Computed values

[HSE06] monoclinic In2TlRbICl3 [Pm]: computed bandgap = 2.7 eV
[r2SCAN+D3(BJ)] monoclinic NbHf2Se6 [C2/m], on the lattice of Hf2VSe6: D(E) averaged from about 0.2 eV below to about 0.2 eV above EF = 0.339 states/eV per atom
[SOGGA] hexagonal Bi2VZr3Nb3 [P-62m]: formation energy from the elements = -0.2 eV atom⁻¹
[rev-vdW-DF2] monoclinic C2H3AuClN [P21/m]: formation energy from the elements = -0.1 eV atom⁻¹